{"formula": "NaLiBe2Sb2", "sg": "P-3m1", "case": "+3.6% uniaxial strain along [11-20], other dimensions held", "xc": "evGW0@r²SCAN", "computed Eg^dir [eV]": 1.965}
{"formula": "monoclinic AuBS₂", "sg": "P2₁", "case": "using the AgBS₂ cell parameters", "xc": "HSE", "computed Eg^dir [eV]": 1.618}
{"formula": "In4GaP4As", "sg": "Imm2", "case": "on the lattice of In4GaP4Sb", "xc": "HSE", "computed Eg^dir [eV]": 0.942}
{"formula": "rhombohedral ordered GeSe₀.₅Te₀.₅", "sg": "R3m", "case": "uniaxial strain ε = +1.5% along [1-100]", "xc": "HSE", "computed Eg^dir [eV]": 1.477}
{"formula": "orthorhombic ordered Mg₀.₂₅Zn₀.₇₅S₀.₅Se₀.₅", "sg": "Amm2", "xc": "HSE", "computed Eg^dir [eV]": 2.882}
{"formula": "Cd2HfSnO6", "sg": "R3", "case": "+3% biaxial strain in the (0001) plane, other dimensions held", "xc": "HSE", "computed Eg^dir [eV]": 3.166}
{"formula": "rhombohedral ordered Cd₀.₄Hg₀.₂Zn₀.₄S", "sg": "R3m", "xc": "HSE", "computed Eg^dir [eV]": 1.694, "mh* (harmonic average over directions) [m₀]": 0.478}
{"formula": "monoclinic Sn₂Te₅", "sg": "C2/m", "xc": "GW (G₀W₀@r²SCAN)", "computed Eg^dir [eV]": 0.952}
{"formula": "Cd6S2Te3Se", "sg": "Cm", "xc": "B3LYP", "computed Eg^dir [eV]": 1.253}
{"formula": "tetragonal InAl₂P₂Sb", "sg": "I-4m2", "case": "under an applied pressure of 4 GPa", "xc": "BEEF-vdW", "computed Eg^dir [eV]": 1.094}
{"formula": "rhombohedral BaBi₂ZrO₆", "sg": "R-3", "case": "under an applied pressure of 3 GPa", "xc": "HSE", "computed Eg^dir [eV]": 3.946}
{"formula": "trigonal SrCaNCl", "sg": "P-3m1", "xc": "HSE", "computed Eg^dir [eV]": 3.146}